compound  space group  method  result
Ta5N6  P63/mcm  RPBE  adsorption energy of H by RPBE -0.885 eV
Ta5NbC4  C2/m  r2SCAN meta-GGA  magnetic moment 0.00 μB/atom